Simulation summary

Q: What does optB88-vdW give for Bi2 O6 Sb1 Y6 in Fmmm (remark: doubtful: it includes the strain energy of another functional's geometry)?
A: The alloy formation enthalpy from the I4/mmm parent compounds Y2BiO2 and Y2SbO2 is 0.463 meV atom⁻¹.

Q: What does r2SCAN give for a (1 0 1)-oriented Rh3 Sc2 Ti1 surface in P4/mmm (thickness t = 11.9 Å)?
A: The vacuum work function is 3.5 eV.

Task: estimate the r2SCAN+D3(BJ) result for a neutral vacant strontium site in Rh2 Sn2 Sr1 in P4/nmm (pure-element reservoirs, 30-atom supercell).
Answer: defect formation enthalpy ΔHf 3.8 eV

Task: estimate the HSE06 result for Au3 Cu2 In1 in Cmmm.
Answer: near-Fermi-level density of states (DOS, window half-width ≈ 0.4 eV) 0.236 states/eV per atom

Q: What does PBEsol give for Br substituting for Te in Y5Ni2Te in Fmmm (1 in 4)?
A: The near-Fermi-level density of states (DOS, window half-width ≈ 0.4 eV) is 1.008 states/eV per atom.

Q: What does HSE06 give for Ru1 Si3 Th1 in I4mm?
A: The computed bandgap is 0.0 eV.

Q: What does HSE06 give for a zirconium dopant on a titanium site in L12 TiRh3 (doped with 12.5% zirconium)?
A: The near-Fermi-level density of states (DOS, window half-width ≈ 0.4 eV) is 0.581 states/eV per atom.

Q: What does EV93 give for Ni4 Sc5 Zn1 in P4/mmm?
A: The near-Fermi-level density of states (DOS, window half-width ≈ 0.2 eV) is 0.720 states/eV per atom.